Computed values

With LDA (VWN), we obtain for AsCNb2 MAX phase (space group P6_3/mmc) (under biaxial strain of +1.5% in the (0001) plane) a DOS near EF (about ±0.2 eV) of 0.336 states/eV per atom.

Calculations on Ge2Si2TiV (space group F222) (using the HfTiGe2Si2 cell parameters) with PBEsol yield a DOS near EF (about ±0.2 eV) of 0.431 states/eV per atom.

Calculations on IrRu (space group Pm-3m) with AM05 yield a DOS near EF (about ±0.2 eV) of 2.340 states/eV per atom, a Fermi-surface average of vF of 2.702 10⁵ m/s and a highest spin magnetic moment among all atomic sites of 0.000 Bohr magnetons.

With r2SCAN, we obtain for AuSn2 (space group Fm-3m) a DOS near EF (about ±0.2 eV) of 0.522 states/eV per atom.

With r2SCAN, we obtain for NbWO5 (space group I4mm) a DOS near EF (about ±0.2 eV) of 0.274 states/eV per atom.

With PBEsol+D3(BJ), we obtain for CdCuGeSiO6 (space group R3) a DOS near EF (about ±0.2 eV) of 0.309 states/eV per atom, a DOS spin polarization near EF of -99.40 % and a highest spin magnetic moment among all atomic sites of 0.601 Bohr magnetons.

With PW91, we obtain for ordered Sn0.5Si0.125Ge0.375 (space group Cm) (under biaxial strain of +1.5% in the (001) plane) a DOS near EF (about ±0.2 eV) of 0.119 states/eV per atom, a strain energy per atom of 3.650 meV/atom and an average in-plane stress (σxx + σyy)/2 (tensile > 0) of 1.281 GPa.

Calculations on triniobium aluminide (Nb3Al) (space group Pm-3n) (using the Nb3Pb cell parameters) with revPBE (remark: doubtful: the average over energy may be far from the value at the Fermi level itself, and can even change the other way) yield a DOS near EF (about ±0.2 eV) of 1.782 states/eV per atom.

Calculations on Ni7Pd (space group P2/m) (under biaxial strain of +3% in the (001) plane) with PBEsol yield a DOS near EF (about ±0.2 eV) of 1.698 states/eV per atom, a DOS spin polarization near EF of -79.80 %, a highest spin magnetic moment among all atomic sites of 0.686 Bohr magnetons, a strain energy per atom of 24.09 meV/atom and an average in-plane stress (σxx + σyy)/2 (tensile > 0) of 11.09 GPa.

Calculations on an isolated sheet of iron monosulfide (FeS) (uniaxially strained in-plane by +1.5%, normal to a shortest lattice vector, remaining dimensions unchanged) with LDA yield a DOS near EF (about ±0.2 eV) of 0.479 states/eV per atom, a strain energy per atom of 1.415 meV/atom and an in-plane uniaxial stress (+ tensile, − compressive) of 1.190 N/m.

Calculations on HfN2Ru2Ti (space group P4mm) with LDA yield a DOS near EF (about ±0.2 eV) of 1.174 states/eV per atom.

With PBEsol, we obtain for rutile ruthenia a DOS near EF (about ±0.2 eV) of 0.564 states/eV per atom, a shear modulus (VRH average) of 97.63 GPa, a modulus of elasticity (Hill average) of 262.9 GPa, a stiffness matrix element C11 of 314.8 GPa, a stiffness matrix element C12 of 270.4 GPa and a stiffness matrix element C13 of 216.7 GPa.